Task: estimate the DFT-r2SCAN result for substitutional Ga on the Si site near the interface of SiO2 on the polar faces of Al0.25Ga0.75N (2.3 Å on the a-SiO2 side of interface 1, Al0.25Ga0.75N(0001) metal face, site bonded to 4 O atoms) (remark: one site in one model; one charge is only metastable; includes a wider rearrangement of the stack; involves a charge at which the stack's own anions bond to each other; not converged with the cell's size; the same calculation in HSE06 missed its lab check).
Answer: (+1/0) charge transition level above the VBM of Al0.25Ga0.75N -0.11 eV